crystal; symmetry; system; theory; result
Zr8H9; F-43m; -; DFT-r2SCAN; volume 12.7 Å³/atom
LuAu2; I4/mmm; -; DFT-r2SCAN; net magnetic moment 0.00 μB/atom
Hf3As; C2/c; -; DFT-r2SCAN; bulk modulus 138 GPa
Lu2HfH2O4; P42/nmc; -; DFT-HSE06; calculated least direct gap 4.16 eV
SbOF; Cmcm; -; DFT-PBE; formation energy -1.75 eV/atom
Ba2Cu(PO4)2; C2/m; -; DFT-r2SCAN; "density 4.21 g/cm³; energy above competing phases -9 meV/atom; cohesive energy 5.56 eV/atom"
Cs3SbS2F4; C2; -; DFT-r2SCAN; "density 4.10 g/cm³; energy above competing phases 24 meV/atom; cohesive energy 3.58 eV/atom"
IrTe6I3; R-3c; -; DFT-HSE06; calculated least direct gap 1.34 eV
Cs2Mg2Te3; C2/m; -; HSEsol; net magnetic moment 0.00 μB/atom
ZnInI4Br; R3; -; r2SCAN+U+rVV10; net magnetic moment 0.00 μB/atom
Ag2CdO2; P41212; -; DFT-r2SCAN; net magnetic moment 0.00 μB/atom
Rb2CdI4; P21/m; -; DFT-HSE06; calculated least direct gap 3.78 eV
CrMoO4; Cmmm; -; PBE+U; volume 10.9 Å³/atom
BaPb2(CO3)2F2; R-3m; -; r2SCAN+rVV10; formation energy -2.18 eV/atom
La6Co13Pb; I4/mcm; -; DFT-r2SCAN; volume 19.1 Å³/atom
Ac2ZrTiO6; P21/c; -; DFT-r2SCAN; formation energy -3.49 eV/atom
Ti2Fe3Zn2; P6/mmm; -; DFT-PBE; volume 13.6 Å³/atom
HoTa4C5; R-3m; -; DFT-PBE; bulk modulus 276 GPa
NbRh3; Pm-3m; -; DFT-PBE; bulk modulus 253 GPa
Cs2TlBiAs2; Cmcm; -; r2SCAN+rVV10; calculated band gap 0.00 eV
ScWBe2B2; P-3m1; -; DFT-r2SCAN; "shear modulus 184.9 GPa; Young's modulus 420 GPa"
Ru2Os3IrZn2; P-6m2; spin-unpolarized; DFT-PBE; "shear modulus 146 GPa; Young's modulus 371 GPa"
CsVF4; Pmmn; -; r2SCAN+U; formation energy -3.22 eV/atom
LuZnFeO4; R3m; -; r2SCAN+U; "largest atomic moment 3.86 μB; magnetisation 0.00 T; lead of parallel spins over the best other order -178 meV per magnetic atom"
Ba2SiP4; I-42d; -; DFT-HSE06; calculated least direct gap 1.95 eV
Rb3NiPd2F9; P-3m1; -; PBE+U; density 4.89 g/cm³
FeWF6; P-1; -; r2SCAN+U; "largest atomic moment 3.45 μB; magnetisation 0.21 T"
TiCrB; P-62m; -; DFT-r2SCAN; formation energy -0.44 eV/atom
pseudo-hollandite RbCr5Se8; -; -; r2SCAN fit to orders, Monte Carlo; Curie temperature by the fit to orders 156 K
Fr7Fe2Cl11; C2/m; -; r2SCAN+U+rVV10; volume 32.9 Å³/atom
BaCuO2; Cmcm; -; DFT-r2SCAN; "density 5.37 g/cm³; energy above competing phases 44 meV/atom; cohesive energy 4.72 eV/atom"
KEuO2; R-3m; -; DFT-HSE06; formation energy -2.37 eV/atom